SnPt4S10 (tin platinum sulfide) (C2/m), at 6 GPa by r²SCAN+D3(BJ) -> lattice parameter a 20.68 Å, unit cell dimension b 3.557 Å, lattice constant c 7.783 Å, ρ_calc 7.808 g cm⁻³, average distance from each atom to its closest neighbor 2.382 Å, minimum first-shell distance around S 2.370 Å